Formula	Space group	Case	Method	Remark	Result	experiment
Sc3InGa2N6	Amm2	-	PET-MAD-S 1.6 (machine-learned potential)	-	volume 11.0 Å³/atom	-
SiO2	P6322, no. 182	under uniaxial strain of -1.6% in the [11-20] direction	DSH	-	calculated band gap 10.57 eV	unstrained SiO2 (hexagonal, P3121): band gap 8.9 eV (direct)
AsAl3N2P2	P3m1, no. 156	-	PET-OMat-S (machine-learned potential)	-	elastic constant C11 158.1 GPa; elastic constant C12 61.85 GPa; elastic constant C13 25.93 GPa; elastic constant C33 54.59 GPa; elastic constant C44 -9.75 GPa	-
VSn4Te10	P-3m1, no. 164	under uniaxial strain of -1% in the [11-20] direction	r2SCAN+D3(BJ)	doubtful: it relaxed to a cell whose proportions differ from the given one's by over 8%	volume 31.1 Å³/atom	-
Au8Ge	I4/mmm, no. 139	-	DFT (r2SCAN)	-	energy of formation 0.07 eV/atom	-
ordered RuGe0.5Si0.5	P21, no. 4	under biaxial strain of -1.2% in the (010) plane	DFT (r2SCAN)	-	volume 13.6 Å³/atom	-
Na2AlGaS4	C2	-	DFT-LDA	-	volume 19.9 Å³/atom	-
C3H9ClSi	P21/m	at 1 GPa	BLYP+D3	-	mean electron mass 0.57 m_e	-